Computed values

r²SCAN+U run on LiAuCr2O4 (space group P-3m1, trigonal) finished: density ρ = 7.46 g cm⁻³, ΔE vs. competing phases = 12 meV atom⁻¹
r²SCAN+rVV10 run on NaBa2ThAs3 (space group Cc, monoclinic) finished: density ρ = 5.98 g cm⁻³, E_coh per atom = 4.27 eV/atom
r²SCAN+rVV10 run on IrSeBr (space group Pmn21, orthorhombic) finished: density ρ = 9.22 g cm⁻³, ΔE vs. competing phases = 213 meV atom⁻¹, E_coh per atom = 4.09 eV/atom
r²SCAN+rVV10 run on RbTcF5 (space group P4/mmm, tetragonal) finished: density ρ = 3.64 g cm⁻³, ΔE vs. competing phases = 57 meV atom⁻¹, E_coh per atom = 4.39 eV/atom
r2SCAN run on LiCoNiSi (space group F-43m, cubic), treated as non-magnetic finished: density ρ = 6.30 g cm⁻³, E_coh per atom = 4.30 eV/atom, density of states at the Fermi level = 0.428 per eV per atom
PBE run on Cd5I8Br2 (space group I-4, tetragonal) finished: density ρ = 2.92 g cm⁻³, ΔE vs. competing phases = 4 meV atom⁻¹, E_coh per atom = 1.80 eV/atom
r²SCAN+rVV10 run on Li4Ti4NbVF30 (space group I41/a, tetragonal) finished: density ρ = 3.07 g cm⁻³, ΔE vs. competing phases = 35 meV atom⁻¹, E_coh per atom = 5.03 eV/atom
r2SCAN run on Mn3CN (space group I4mm, tetragonal) finished: density ρ = 6.17 g cm⁻³, E_coh per atom = 4.69 eV/atom, density of states at the Fermi level = 0.24 per eV per atom